Q: What does r2SCAN+U give for KFeCr$_2$O$_7$(O$_2$) [P2$_1$/m, #11]?
A: The avg. spin mag. moment per Fe (own + induced) is 5 μ_B.

Task: estimate the r2SCAN+U result for AgNiAlF$_6$ [P-31c, #163].
Answer: avg. spin mag. moment per Ni (own + induced) 2 μ_B

Task: estimate the r2SCAN+U result for Sr$_4$MnTiO$_8$ [Cmmm, #65].
Answer: avg. spin mag. moment per Mn (own + induced) 3 μ_B

Q: What does r2SCAN+U give for NiGeF6 [R-3]?
A: The avg. spin mag. moment per Ni (own + induced) is 2 μ_B.